{"compound": "BN (boron nitride)", "system": "atomically thin sheet, uniaxial strain of -1.2% parallel to the shortest primitive vector", "method": "DFT (r2SCAN)", "elastic strain energy [meV per atom]": 3.605, "uniaxial stress as force per unit width (positive for tension) [N/m]": -3.585}
{"compound": "Mn₂CaSrO₅", "space_group": "Pmmm", "method": "DFT (PBEsol)", "remark": "doubtful", "largest single-site spin moment (m_max) [μB]": 2.720}